Simulation summary

## reaction Rh(hfac)(CO)2(g) + 1/4 CH3OH(g) → Rh(s) + Hhfac(g) + 9/4 CO(g), Hhfac: hexafluoroacetylacetone (enol), hfac: hexafluoroacetylacetonate
RPBE//rev-vdW-DF2 results
remark: this method missed its lab check, putting depositions too far uphill
ΔE_rxn (electronic): 1.59 eV
thermodynamic driving force as ΔG of reaction at 200 °C, each gas at 1 bar: 0.01 eV
thermodynamic driving force as ΔG of reaction at 300 °C, each gas at 1 bar: -0.28 eV
thermodynamic driving force as ΔG of reaction at 400 °C, each gas at 1 bar: -0.57 eV

## reaction 5 Ni(CH2CHCH2)Cp(g) + 13 Al(C2H5)3(g) → Ni5Al3(s) + 5 Al(C2H5)2Cp(g) + 5 Al(CH2CHCH2)(C2H5)2(g) + 19 C2H4(g) + 19/2 H2(g)
RPBE//rev-vdW-DF2 results
remark: this method missed its lab check, putting depositions too far uphill
ΔE_rxn (electronic): 7.53 eV
thermodynamic driving force as ΔG of reaction at 200 °C, each gas at 1 bar: -7.20 eV
thermodynamic driving force as ΔG of reaction at 300 °C, each gas at 1 bar: -9.78 eV
thermodynamic driving force as ΔG of reaction at 400 °C, each gas at 1 bar: -12.32 eV

## reaction Pt(CH2CHCH2)2(g) → Pt(s) + 7/2 C(s) + 5/2 CH4(g)
optB88-vdW//rev-vdW-DF2 results
remark: this method missed its lab check, putting depositions too far uphill
ΔE_rxn (electronic): -4.19 eV
thermodynamic driving force as ΔG of reaction at 200 °C, each gas at 1 bar: -5.02 eV
thermodynamic driving force as ΔG of reaction at 300 °C, each gas at 1 bar: -5.17 eV
thermodynamic driving force as ΔG of reaction at 400 °C, each gas at 1 bar: -5.32 eV

## reaction Cu(hfac)2(g) + H2(g) → Cu(s) + 2 Hhfac(g), Hhfac: hexafluoroacetylacetone (enol), hfac: hexafluoroacetylacetonate
optB88-vdW//rev-vdW-DF2 results
remark: this method missed its lab check, putting depositions too far uphill
ΔE_rxn (electronic): -0.86 eV
thermodynamic driving force as ΔG of reaction at 200 °C, each gas at 1 bar: -0.99 eV
thermodynamic driving force as ΔG of reaction at 300 °C, each gas at 1 bar: -1.04 eV
thermodynamic driving force as ΔG of reaction at 400 °C, each gas at 1 bar: -1.09 eV

## Ir(CH2CHCH2)3(g) + 3 HCHO(g) = Ir(s) + 3 CH2CCH2(g) + 3 CO(g) + (9/2) H2(g)
RPBE//rev-vdW-DF2 results
remark: this method missed its lab check, putting depositions too far uphill
ΔE_rxn (electronic): 3.82 eV
thermodynamic driving force as ΔG of reaction at 200 °C, each gas at 1 bar: -1.69 eV
thermodynamic driving force as ΔG of reaction at 300 °C, each gas at 1 bar: -2.62 eV
thermodynamic driving force as ΔG of reaction at 400 °C, each gas at 1 bar: -3.55 eV

## reaction Co(Me-amd)2(g) + 7 CH3CH(CH3)OH(g) → Co(s) + 7 CH3C(CH3)O(g) + 2 N2(g) + 8 CH4(g), Me-amd: N,N'-dimethylacetamidinate
rev-vdW-DF2 results
remark: this method missed its lab check, putting depositions too far uphill
ΔE_rxn (electronic): -2.13 eV
thermodynamic driving force as ΔG of reaction at 200 °C, each gas at 1 bar: -9.61 eV
thermodynamic driving force as ΔG of reaction at 300 °C, each gas at 1 bar: -10.95 eV
thermodynamic driving force as ΔG of reaction at 400 °C, each gas at 1 bar: -12.27 eV

## WCl5 + HI reaction WCl5(g) + 5 HI(g) → W(s) + 5/2 I2(g) + 5 HCl(g)
RPBE//rev-vdW-DF2 results
remark: this method missed its lab check, putting depositions too far uphill
ΔE_rxn (electronic): 0.72 eV
thermodynamic driving force as ΔG of reaction at 200 °C, each gas at 1 bar: 0.02 eV
thermodynamic driving force as ΔG of reaction at 300 °C, each gas at 1 bar: -0.15 eV
thermodynamic driving force as ΔG of reaction at 400 °C, each gas at 1 bar: -0.31 eV

## the reaction Cu(hfac)(cod)(g) + 3/2 Al(CH3)2Cl(g) + 7/3 H2(g) → CuAl(s) + 1/2 AlCl3(g) + cod(g) + 7/3 C2H2(g) + 2 CO(g) + 4/3 CH3(g) + 6 HF(g), cod: 1,5-cyclooctadiene, hfac: hexafluoroacetylacetonate
rev-vdW-DF2 results
remark: this method missed its lab check, putting depositions too far uphill
ΔE_rxn (electronic): 7.37 eV
thermodynamic driving force as ΔG of reaction at 200 °C, each gas at 1 bar: 0.96 eV
thermodynamic driving force as ΔG of reaction at 300 °C, each gas at 1 bar: -0.32 eV
thermodynamic driving force as ΔG of reaction at 400 °C, each gas at 1 bar: -1.58 eV